DFT results

amorphous-phase AlF3, reaction Al* + 3 F* + HNMe2(g) → Al vacancy + AlF2(NMe2)(g) + HF(g) at a top Al atom (originally bonded to 5 F), simulation cell with a 1.39 nm² cross-section parallel to the surface by ωB97M-V//r²SCAN+rVV10 (remark: r2SCAN+rVV10 missed its lab check on which materials etch; one site of one small amorphous model) -> ΔE_overall per atom removed 5.06 eV
F-terminated α-Al2O3(0001) (15.3 F/nm²), reaction Al* + 3 F* + Si(CH3)3(OCH3)(g) → Al vacancy + AlF2(OCH3)(g) + SiF(CH3)3(g) at a top Al atom (originally bonded to 3 O and 3 F), simulation cell with a 1.37 nm² cross-section parallel to the surface by RPBE//r²SCAN+rVV10 (remark: r2SCAN+rVV10 missed its lab check on which materials etch) -> ΔE_overall per atom removed 2.35 eV
NiCl2 bulk (R-3m), etch reaction NiCl2(s) + 2 CH3SH(g) → Ni(SCH3)2(g) + 2 HCl(g) by RPBE//r²SCAN+rVV10 (remark: only r2SCAN+rVV10 has a lab check's verdict; another spin state is close in energy; its electronic state is in doubt) -> ΔE_overall per atom removed 1.56 eV
CoCl2(10-14), reaction Co* + 2 Cl* + 2 HBr(g) → Co vacancy + CoBr2(g) + 2 HCl(g) at a top Co atom (originally bonded to 5 Cl), simulation cell with a 1.49 nm² cross-section parallel to the surface by RPBE//r²SCAN+rVV10 (remark: r2SCAN+rVV10 missed its lab check on which materials etch) -> ΔE_overall per atom removed 0.59 eV
five-coordinate site of ScF3(100), reaction Sc* + 3 F* + 3 Hacac(g) → Sc vacancy + Sc(acac)3(g) + 3 HF(g) at a top Sc atom (originally bonded to 5 F), simulation cell with a 1.62 nm² cross-section parallel to the surface by ωB97M-V//r²SCAN+rVV10 (remark: r2SCAN+rVV10 missed its lab check on which materials etch; the vacancy's form may be peculiar to r2SCAN+rVV10) -> ΔE_overall per atom removed 3.94 eV
NiF2(110), reaction Ni* + 2 F* + Sn(acac)2(g) → Ni vacancy + NiF(acac)(g) + SnF(acac)(g) at a top Ni atom (originally bonded to 5 F), simulation cell with a 1.20 nm² cross-section parallel to the surface by r²SCAN+rVV10 (remark: this method missed its lab check on which materials etch) -> ΔE_overall per atom removed 4.58 eV
am-HfO2 with 6.7 F per nm² of surface, reaction Hf* + 4 F* + PMe3(g) → Hf vacancy + HfF4(PMe3)(g) at a top Hf atom (originally bonded to 5 F and 1 O), simulation cell with a 1.19 nm² cross-section parallel to the surface by r²SCAN+rVV10 (remark: not checked against measurements; one patch of a glass that a learned potential made; the surface is metastable, as it has a lower form) -> ΔE_overall per atom removed 3.32 eV
CdF2(111), reaction Cd* + 2 F* + CH4(g) → Cd vacancy + CdF(CH3)(g) + HF(g) at a top Cd atom (originally bonded to 7 F), simulation cell with a 1.50 nm² cross-section parallel to the surface by rev-vdW-DF2//r²SCAN+rVV10 (remark: r2SCAN+rVV10 missed its lab check on which materials etch) -> ΔE_overall per atom removed 4.17 eV
ZnO bulk (P63mc), etch reaction ZnO(s) + 2 HCl(g) + TMEDA(g) → ZnCl2(TMEDA)(g) + H2O(g) (TMEDA = tetramethylethylenediamine) by rev-vdW-DF2//r²SCAN+rVV10 (remark: only r2SCAN+rVV10 has a lab check's verdict) -> ΔE_overall per atom removed -1.81 eV
amorphous ZrF4, reaction Zr* + 4 F* + 3 Al(CH3)3(g) → Zr vacancy + ZrF(CH3)3(g) + 3 AlF(CH3)2(g) at a top Zr atom (originally bonded to 6 F), 1.39 nm² cell by HSE06-D3(BJ)//r²SCAN+rVV10 (remark: r2SCAN+rVV10 missed its lab check on which materials etch; one site of one small amorphous model) -> ΔE_overall per atom removed 3.68 eV
LaF3(0001), reaction La* + 3 F* + TMEDA(g) → La vacancy + LaF3(TMEDA)(g) (TMEDA = tetramethylethylenediamine) at a top La atom (originally bonded to 9 F), simulation cell with a 1.33 nm² cross-section parallel to the surface by rev-vdW-DF2//r²SCAN+rVV10 (remark: not checked against measurements) -> ΔE_overall per atom removed 3.65 eV
bulk InF3 (R-3c), etch reaction InF3(s) + 2 CH3OH(g) → InF(OCH3)2(g) + 2 HF(g) by rev-vdW-DF2//r²SCAN+rVV10 (remark: only r2SCAN+rVV10 has a lab check's verdict) -> ΔE_overall per atom removed 3.46 eV
amorphous-phase HfF4, reaction Hf* + 4 F* + 3 Al(CH3)3(g) → Hf vacancy + HfF(CH3)3(g) + 3 AlF(CH3)2(g) at a top Hf atom (originally bonded to 6 F), simulation cell with a 1.39 nm² cross-section parallel to the surface by r²SCAN+rVV10 (remark: this method missed its lab check on which materials etch; one site of one small amorphous model) -> ΔE_overall per atom removed 3.72 eV
fluorinated bixbyite In2O3(111), with 3.4 F per nm², reaction In* + 3 F* + 2 HNMe2(g) → In vacancy + InF(NMe2)2(g) + 2 HF(g) at a top In atom (originally bonded to 3 O and 3 F), 1.78 nm² cell by RPBE//r²SCAN+rVV10 (remark: r2SCAN+rVV10 missed its lab check on which materials etch) -> ΔE_overall per atom removed 5.01 eV
(100) face of β-ZrF4, reaction Zr* + 4 F* + 3 HI(g) → Zr vacancy + ZrFI3(g) + 3 HF(g) at a top Zr atom (originally bonded to 6 F), simulation cell with a 1.54 nm² cross-section parallel to the surface by RPBE//r²SCAN+rVV10 (remark: r2SCAN+rVV10 missed its lab check on which materials etch) -> ΔE_overall per atom removed 1.72 eV
SrF2 bulk (Fm-3m), etch reaction SrF2(s) + 2 H2(g) → SrH2(g) + 2 HF(g) by rev-vdW-DF2//r²SCAN+rVV10 (remark: only r2SCAN+rVV10 has a lab check's verdict) -> ΔE_overall per atom removed 8.79 eV
F-terminated m-HfO2(-111) (18.3 F nm⁻²), reaction Hf* + 4 F* + 2 H(Me2amd)(g) → Hf vacancy + HfF2(Me2amd)2(g) + 2 HF(g) (Me2amd = N,N'-dimethylacetamidinate) at a top Hf atom (originally bonded to already come out onto the surface, 6.3 Å from its site, and has 6 F), for a reconstructed variant of the surface, lateral cell area 1.31 nm² by rev-vdW-DF2//r²SCAN+rVV10 (remark: r2SCAN+rVV10 missed its lab check on which materials etch; the surface has many rebuilt forms, and lower ones may exist; the surface is metastable, as it has a lower form) -> ΔE_overall per atom removed 2.96 eV
fluorinated beta-Ga2O3(010), 11.6 F/nm², reaction Ga* + 3 F* + 2 CH3CN(g) → Ga vacancy + GaF3(CH3CN)2(g) at a top Ga atom (originally bonded to 3 F and 2 O), simulation cell with a 1.37 nm² cross-section parallel to the surface by RPBE//r²SCAN+rVV10 (remark: not checked against measurements; the surface is metastable, as it has a lower form) -> ΔE_overall per atom removed 1.20 eV
MgCl2 bulk (R-3m), etch reaction MgCl2(s) + HI(g) → MgClI(g) + HCl(g) by HSE06-D3(BJ)//r²SCAN+rVV10 (remark: only r2SCAN+rVV10 has a lab check's verdict) -> ΔE_overall per atom removed 2.67 eV
Ru(0001) with an adatom, reaction Ru* + HCOOH(g) → Ru(HCOO)(g) + 0.5 H2(g) at the added Ru atom (originally bonded to 3 Ru), 1.57 nm² cell by rev-vdW-DF2//r²SCAN+rVV10 (remark: not checked against measurements; its electronic state is in doubt) -> ΔE_overall per atom removed 4.31 eV
MgF2(110), reaction Mg* + 2 F* + H2(g) → Mg vacancy + MgHF(g) + HF(g) at a top Mg atom (originally bonded to 5 F), simulation cell with a 1.58 nm² cross-section parallel to the surface by r²SCAN+rVV10 (remark: this method missed its lab check on which materials etch) -> ΔE_overall per atom removed 7.88 eV
ZnF2(110), reaction Zn* + 2 F* + Si(CH3)3(OCH3)(g) → Zn vacancy + ZnF(OCH3)(g) + SiF(CH3)3(g) at a top Zn atom (originally bonded to 5 F), simulation cell with a 1.65 nm² cross-section parallel to the surface by rev-vdW-DF2//r²SCAN+rVV10 (remark: r2SCAN+rVV10 missed its lab check on which materials etch) -> ΔE_overall per atom removed 2.92 eV